Calculated properties

r²SCAN+rVV10 run on Ba-Sr-Pd-Ga compound BaSrPdGa (R3m, #160) finished: density of states N(E) averaged over approximately E_F ± 0.2 eV = 1.006 states/eV per atom, ⟨v_F⟩ = 3.163 10⁵ m/s
r²SCAN run on Sc-Pt-Al compound Sc3Pt2Al (Immm, #71), -3% biaxial strain in the (001) plane finished: density of states N(E) averaged over approximately E_F ± 0.2 eV = 0.577 states/eV per atom, strain energy per atom = 19.16 meV per atom, avg. in-plane stress (+ = tension) = -5.752 GPa
rSCAN run on NiGe2 (Fm-3m) finished: density of states N(E) averaged over approximately E_F ± 0.2 eV = 0.345 states/eV per atom, ⟨v_F⟩ = 8.383 10⁵ m/s
r²SCAN run on Zr4GaSnN2 (zirconium gallium tin nitride) (P-6m2, #187) finished: density of states N(E) averaged over approximately E_F ± 0.2 eV = 0.432 states/eV per atom
LDA run on Cu2HgSiSeTe3 (Cm, #8), -1.2% uniaxial strain along [100] finished: density of states N(E) averaged over approximately E_F ± 0.2 eV = 0.032 states/eV per atom
vdW-DF-cx run on Ti-Nb-Mo compound TiNbMo2 (Pm, #6) finished: density of states N(E) averaged over approximately E_F ± 0.2 eV = 1.048 states/eV per atom, ⟨v_F⟩ = 3.981 10⁵ m/s
HSE06 run on Cu-Au-Sn compound Cu3AuSn2 (P-3m1, #164) finished: density of states N(E) averaged over approximately E_F ± 0.2 eV = 0.249 states/eV per atom
rev-vdW-DF2 run on Mn2CoZn (P4mm), +1.5% biaxial strain in the (100) plane, other dimensions held finished: density of states N(E) averaged over approximately E_F ± 0.2 eV = 1.240 states/eV per atom, ⟨v_F⟩ = 1.543 10⁵ m/s, degree of spin polarisation around E_F = 0.02 %, largest atomic spin magnetic moment = 3.305 μB